CuGeAsS in R3m, (11-20) surface, 7.6 Å film
functional: LDA
ionization potential: 5.17 eV

CsVCl6 in F-43m, Mo replacing vanadium (Mo_V), 1 in every 4 substituted
functional: DD-PBE0
net spin moment of the cell: 1 μB
largest spin moment on one atom: 0.864 μB

Ti3TaAl2N2 in P3m1, O replacing N (O_N) (next to 3 Ta and 3 Ti), 1 in every 8 substituted
functional: AM05
density of states within about 0.4 eV of the Fermi level: 0.458 states/eV per atom

Mg2SiO4 in Cmc2_1, Lu replacing Mg (Lu_Mg) (4-fold site), 1 in every 12 substituted
functional: optB88-vdW
computed widest gap near the Fermi level: 4.575 eV
computed gap between filled and empty levels: 0.000 eV
experiment: undoped Mg2SiO4 (forsterite, Pnma): band gap 8.4 eV (single crystal)

RbCdBiBr2Cl4 in C2
functional: LDA
mean electron mass: 0.87 electron masses

Ti3WAl2C2 in P3m1, Zr replacing Ti (Zr_Ti) (site 2 of 3), 1 in every 12 substituted
functional: BEEF-vdW
density of states within about 0.4 eV of the Fermi level: 0.400 states/eV per atom

ScGeNbO6 in P4_2nm, neutral Ge vacancy defect (Vac_Ge), 36-atom supercell, elemental reference states
functional: GGA-PBEsol
remark: doubtful: the cell isn't fully relaxed
defect formation energy: 11.02 eV

(11-20)-oriented ordered ZnSe0.6Te0.4 surface in R3m, 4.1 Å thick film
functional: HSE06
mean distance to the nearest neighbour: 2.444 Å
distance between the film's outermost nuclei: 2.826 Å
shortest distance between two atoms: 2.380 Å